an O vacancy with added NH near the interface of amorphous HfO2 on amorphous In2O3, 2.0 Å into the amorphous HfO2 from interface 1 by HSE06 (remark: one site in one model; a lower state of another sort isn't counted; a lower structure may be missing; the passivant doesn't stay bonded at the defect; includes a wider rearrangement of the stack; not checked against measurements) => binding energy (positive if bound) relative to a free NH radical (charge +2 before and after) 2.41 eV
an O vacancy with added NH near the interface of orthorhombic HfO2(100) on amorphous SiO2, 0.7 Å into the orthorhombic HfO2 from interface 1 by HISS (remark: one site in one model; not checked against measurements) => binding energy (positive if bound) relative to a free NH radical (charge +1 before and after) 3.74 eV, binding energy (positive if bound) relative to a free NH radical (charge 0 before and after) 6.68 eV, binding energy (positive if bound) relative to a free NH radical (Fermi level at the CBM of orthorhombic HfO2) 6.68 eV
O vacancy with added NH near the interface of amorphous Al<sub>2</sub>O<sub>3</sub> on β-Ga<sub>2</sub>O<sub>3</sub>(-201), 1.1 Å into the amorphous Al2O3 from interface 1 by HSE06 (remark: one site in one model; a lower structure may be missing; the passivant doesn't stay bonded at the defect; its depth differs with its charge; not checked against measurements) => binding energy (positive if bound) relative to a free NH radical (charge +2 before and after) 2.74 eV
interfacial S-vacancy–NH complex at the a-HfO<sub>2</sub>/1L-MoS<sub>2</sub> interface, 1.5 Å into the monolayer MoS2 from interface 1 by HSE06+D3(BJ) (remark: one site in one model; the passivant doesn't stay bonded at the defect; includes a wider rearrangement of the stack; not checked against measurements) => binding energy (positive if bound) relative to a free NH radical (charge +1 before and after) 7.23 eV, binding energy (positive if bound) relative to a free NH radical (charge 0 before and after) 6.81 eV, binding energy (positive if bound) relative to a free NH radical (Fermi level at the VBM of monolayer MoS2) 7.43 eV, binding energy (positive if bound) relative to a free NH radical (Fermi level at mid-gap of monolayer MoS2) 6.81 eV, binding energy (positive if bound) relative to a free NH radical (Fermi level at the CBM of monolayer MoS2) 5.99 eV